Bi₃Rh₆Te₈Se in P1, no. 1, near configuration; DFT-r2SCAN; calculated electronic gap between occupied and empty levels 0.000 eV
trirutile-type Ta₂MgO₆, Fe substitutional on Mg (FeMg), substitution level 1/4; DFT-HSE06; calculated electronic gap between occupied and empty levels 2.516 eV; net magnetic moment of the simulation cell (spin only) 4 μB; maximum spin magnetic moment on a single atom 3.603 μB
W2CrSe4Te2 in P3m1, As substituting for Se (site 1 of 4), 1 in 16; rVV10 (remark: doubtful); calculated electronic gap between occupied and empty levels 0.000 eV
Ca5MnSe6 in C2/m, neutral Mn interstitial, 36-atom cell; DFT (LDA); calculated electronic gap between occupied and empty levels 0.000 eV
SrCoO6At in P312, neutral At interstitial, 27-atom cell; DFT-HSE06; calculated electronic gap between occupied and empty levels 0.000 eV
In7GaAsSb7 in P1, neutral In vacancy (site 5 of 7), 48-atom cell; DFT-HSE06; calculated electronic gap between occupied and empty levels 0.000 eV
MgCd3Se2Te2 in P3m1, Cl substituting for Se (site 1 of 4), 1 in 12; DFT-HSE06; calculated electronic gap between occupied and empty levels 0.000 eV
β-Mg₂Si, As substitutional on Mg (AsMg), substitution level 1/32; optB86b-vdW; calculated electronic gap between occupied and empty levels 0.000 eV
ordered Cd₀.₅Zn₀.₅Se₀.₅Te₀.₅ in Pmn2₁, no. 31; rVV10; calculated electronic gap between occupied and empty levels 0.153 eV
BiIn₂SbTe₄ in P2/m, no. 10, neutral Sb vacancy (VSb), supercell size: 32 atoms; DFT-PBEsol; calculated electronic gap between occupied and empty levels 0.000 eV
ordered In₀.₇₅Ga₀.₂₅Te₀.₂₅Se₀.₇₅ in R3m, no. 160, Si substitutional on Ga (SiGa), substitution level 1/4; r2SCAN+rVV10 (remark: doubtful: the moment doesn't fit the electron count, so bands are partly filled on this k-mesh); calculated electronic gap between occupied and empty levels 0.000 eV
cubic Hf3N4 in I-43d, Co substituting for Hf, 1 in 12; PBEsol+SOC; calculated electronic gap between occupied and empty levels 0.000 eV
kesterite-type SnZnCu₂Se₄, Y substitutional on Sn (YSn), substitution level 1/4; DFT-HSE06; calculated electronic gap between occupied and empty levels 0.000 eV
MoLi₂OF₅ in Cm, no. 8, neutral native F interstitial (Fᵢ), supercell size: 27 atoms; revM11; calculated electronic gap between occupied and empty levels 9.042 eV; net magnetic moment of the simulation cell (spin only) 2 μB; maximum spin magnetic moment on a single atom 0.951 μB
La₃SbO₃ in P1̄, no. 2, Ge substitutional on Sb (GeSb), substitution level 1/4; DFT (LDA); calculated electronic gap between occupied and empty levels 0.000 eV
γ-GeSe in P6₃mc, no. 186, Au substitutional on Ge (AuGe) (site 1 of 2), substitution level 1/16; DFT (LDA); calculated electronic gap between occupied and empty levels 0.000 eV
ordered Mg₀.₂Hg₀.₈Te in Cm, no. 8, Br substitutional on Te (BrTe) (site 5 of 5), substitution level 1/15; vdW-DF; calculated electronic gap between occupied and empty levels 0.000 eV
SnLi₂F₆ in P4₂/mnm, no. 136, neutral F vacancy (VF) (site 1 of 2), supercell size: 36 atoms; DD-RSH-CAM; calculated electronic gap between occupied and empty levels 4.991 eV; net magnetic moment of the simulation cell (spin only) 1 μB; maximum spin magnetic moment on a single atom 0.466 μB
ordered In₀.₂₅Ga₀.₇₅As₀.₅Sb₀.₅ in C2, no. 5, Cd substitutional on Ga (CdGa) (site 2 of 2), substitution level 1/12; SCAN+rVV10; calculated electronic gap between occupied and empty levels 0.000 eV
Sr₆CSeCl₆ in P4/mmm, no. 123, neutral Cl vacancy (VCl) (site 1 of 3), supercell size: 28 atoms; DFT-HSE06; calculated electronic gap between occupied and empty levels 0.117 eV; net magnetic moment of the simulation cell (spin only) 1 μB; maximum spin magnetic moment on a single atom 0.042 μB
SnGe₆S₃Te₄ in Cm, no. 8; DFT-PBEsol; calculated electronic gap between occupied and empty levels 0.148 eV
Ag₃AsO₄ in P1̄, no. 2, N substitutional on O (NO) (2-fold site), substitution level 1/16; DFT-r2SCAN; calculated electronic gap between occupied and empty levels 0.000 eV
ordered In₀.₆Al₀.₄N in Imm2, no. 44, neutral Al vacancy (VAl), supercell size: 30 atoms; DFT-PBEsol; calculated electronic gap between occupied and empty levels 0.000 eV
MgPb2S2Se in I4/mmm, neutral Pb interstitial, 30-atom cell; DFT-HSE06; calculated electronic gap between occupied and empty levels 0.729 eV